Computed values

Calculations on a film of trigonal MgI2(0001) on cubic K2Pt(110), coincidence cell 2 with r²SCAN+rVV10 yield an ideal work of separation (W_sep) of 0.257 J/m2, a minimum distance across the interface d_min of 2.99 Å and an interfacial dipole shift of 0.321 eV.
With r²SCAN+rVV10, we obtain for a film of orthorhombic BaZnF4(110) on cubic SrTiO3(110) an ideal work of separation (W_sep) of 1.29 J/m2, a minimum distance across the interface d_min of 2.08 Å and an interfacial dipole shift of 0.0657 eV.
Calculations on a film of cubic SrO(100) on cubic CsPbF3(100) with r²SCAN+rVV10 yield an ideal work of separation (W_sep) of 0.406 J/m2, a minimum distance across the interface d_min of 2.53 Å and an interfacial dipole shift of 0.837 eV.
Calculations on a film of cubic LaS(100) on cubic LiZn(100) with r²SCAN+rVV10 yield an ideal work of separation (W_sep) of 1.27 J/m2, a minimum distance across the interface d_min of 2.42 Å and a contact potential difference Φ(LaS) − Φ(LiZn) of -1.38 eV.
Calculations on Fm-3m NaI(100) on Fm-3m BaS(100), fit 2 with r²SCAN+rVV10 yield an ideal work of separation (W_sep) of 0.243 J/m2, a minimum distance across the interface d_min of 2.85 Å and an interfacial dipole shift of 0.196 eV.
Calculations on a film of monoclinic HfO2(111) on monoclinic InTaO4(11-1) with r²SCAN+rVV10 yield an ideal work of separation (W_sep) of 2.66 J/m2, a minimum distance across the interface d_min of 1.96 Å and an interfacial dipole shift of 0.0537 eV.
With r²SCAN+rVV10, we obtain for P42/mnm ZnF2(100) on P4/nmm LaOBr(001) an ideal work of separation (W_sep) of 0.353 J/m2, a minimum distance across the interface d_min of 2.35 Å and an interfacial dipole shift of 0.368 eV.
Calculations on Im-3m Fe(100) on R-3m B6P(10-11) with r²SCAN+rVV10 (remark: this method failed a lab check: work of separation) yield an ideal work of separation (W_sep) of 3.63 J/m2.
Calculations on Fm-3m BaF2(111) on P63/mmc MoS2(0001) with r²SCAN+rVV10 yield an ideal work of separation (W_sep) of 0.266 J/m2, a minimum distance across the interface d_min of 2.90 Å and an interfacial dipole shift of 0.136 eV.
Calculations on a film of cubic NaBr(100) on orthorhombic KNbO3(100) with r²SCAN+rVV10 yield an ideal work of separation (W_sep) of 0.321 J/m2, a minimum distance across the interface d_min of 2.35 Å and an interfacial dipole shift of 1.76 eV.
With r²SCAN+rVV10, we obtain for a film of cubic BaF2(110) on cubic Xe(110), coincidence cell 2 an ideal work of separation (W_sep) of 0.176 J/m2, a minimum distance across the interface d_min of 3.56 Å and an interfacial dipole shift of -0.167 eV.
Calculations on a film of tetragonal MgF2(101) on rhombohedral GeTe(11-20), coincidence cell 2 with r²SCAN+rVV10 yield an ideal work of separation (W_sep) of 0.245 J/m2, a minimum distance across the interface d_min of 2.81 Å and an interfacial dipole shift of 0.214 eV.
Calculations on P6/mmm NbAu2(10-11) on Fm-3m K2Te(110) with r²SCAN+rVV10 (remark: this method failed a lab check: work of separation) yield an ideal work of separation (W_sep) of 0.836 J/m2.
With r²SCAN+rVV10, we obtain for a film of hexagonal NbSe2(0001) on cubic V3Si(111) an ideal work of separation (W_sep) of 2.81 J/m2, a minimum distance across the interface d_min of 2.43 Å and a contact potential difference Φ(NbSe2) − Φ(V3Si) of 1.76 eV.
With r²SCAN+rVV10, we obtain for a film of monoclinic Lu2SiO5(10-1) on cubic GaSb(110) an ideal work of separation (W_sep) of 0.338 J/m2, a minimum distance across the interface d_min of 2.04 Å and an interfacial dipole shift of -0.331 eV.
Calculations on a film of cubic CuI(110) on tetragonal CuAlS2(110) with r²SCAN+rVV10 yield an ideal work of separation (W_sep) of 0.342 J/m2, a minimum distance across the interface d_min of 2.20 Å and an interfacial dipole shift of -0.658 eV.
Calculations on P63mc InN(11-20) on Pbam PbZrO3(001) with r²SCAN+rVV10 yield an ideal work of separation (W_sep) of 2.44 J/m2, a minimum distance across the interface d_min of 2.16 Å and an interfacial dipole shift of 0.699 eV.
With r²SCAN+rVV10, we obtain for F-43m ZnSe(110) on Pnma CuSbS2(001) an ideal work of separation (W_sep) of 0.264 J/m2, a minimum distance across the interface d_min of 2.54 Å and an interfacial dipole shift of -0.365 eV.
With r²SCAN+rVV10, we obtain for a film of orthorhombic LaScO3(100) on perovskite YScO3(001) an ideal work of separation (W_sep) of 2.90 J/m2, a minimum distance across the interface d_min of 2.06 Å and an interfacial dipole shift of 0.0668 eV.
Calculations on a film of cubic BaSnO3(110) on orthorhombic BaZnF4(010) with r²SCAN+rVV10 yield an ideal work of separation (W_sep) of 0.962 J/m2, a minimum distance across the interface d_min of 2.55 Å and an interfacial dipole shift of 0.637 eV.
With r²SCAN+rVV10, we obtain for the Cu(111)/N-ended ε-Fe2N-structured Ta2N(11−21) interface a separation work of 2.27 J/m2, a work of adhesion (limited to the metal's work of cohesion) of 2.27 J/m2, a Young's contact angle of 77.0 ° and a separation between the metal and substrate slabs of 1.51 Å.
Calculations on Pmc21 ScAlN2(010) [wurtzite (10-10)] on R-3m YOF(0001) with r²SCAN+rVV10 yield an ideal work of separation (W_sep) of 0.917 J/m2, a minimum distance across the interface d_min of 2.24 Å and an interfacial dipole shift of 0.0618 eV.
With r²SCAN+rVV10, we obtain for the Hf(0001)/HfO2(100) (polar orthorhombic hafnia type) interface (remark: this method failed a lab check: a work of adhesion's change between two substrates) a separation work of 2.50 J/m2, a work of adhesion (limited to the metal's work of cohesion) of 2.50 J/m2 and a Young's contact angle of 81.1 °.
Calculations on a film of rhombohedral MoS2(0001) on cubic CsF(100) with r²SCAN+rVV10 yield an ideal work of separation (W_sep) of 0.224 J/m2, a minimum distance across the interface d_min of 3.62 Å and an interfacial dipole shift of 0.317 eV.
With r²SCAN+rVV10, we obtain for a film of hexagonal GaS(0001) on cubic BeSe(110), coincidence cell 2 an ideal work of separation (W_sep) of 0.184 J/m2, a minimum distance across the interface d_min of 3.55 Å and an interfacial dipole shift of 0.0155 eV.
Calculations on a film of cubic CaS(100) on trigonal Sm2O2S(0001) with r²SCAN+rVV10 yield an ideal work of separation (W_sep) of 0.626 J/m2, a minimum distance across the interface d_min of 2.42 Å and an interfacial dipole shift of 0.0231 eV.
Calculations on a film of monoclinic HfO2(10-1) on triclinic HfZrO4(101) [baddeleyite (-101)] with r²SCAN+rVV10 yield an ideal work of separation (W_sep) of 3.73 J/m2, a minimum distance across the interface d_min of 2.04 Å and an interfacial dipole shift of -0.00395 eV.
Calculations on a film of cubic YMg(100) on cubic BaSnO3(100) with r²SCAN+rVV10 (remark: this method failed a lab check: work of separation) yield an ideal work of separation (W_sep) of 4.81 J/m2.
Calculations on a film of cubic Li2Te(111) on trigonal CaI2(0001), coincidence cell 2 with r²SCAN+rVV10 yield an ideal work of separation (W_sep) of 0.172 J/m2, a minimum distance across the interface d_min of 3.14 Å and an interfacial dipole shift of 0.168 eV.
With r²SCAN+rVV10, we obtain for a film of fcc Au(100) on tetragonal Ba3In2O6(001) (remark: this method failed a lab check: work of separation) an ideal work of separation (W_sep) of 0.858 J/m2.
With r²SCAN+rVV10, we obtain for a film of rhombohedral CuAlO2(01-12) on orthorhombic PbZrO3(001) an ideal work of separation (W_sep) of 1.88 J/m2, a minimum distance across the interface d_min of 1.92 Å and an interfacial dipole shift of 1.48 eV.
With r²SCAN+rVV10, we obtain for a film of orthorhombic FeAl3Si2(001) on tetragonal SrHBr(001) (remark: this method failed a lab check: work of separation) an ideal work of separation (W_sep) of 0.286 J/m2.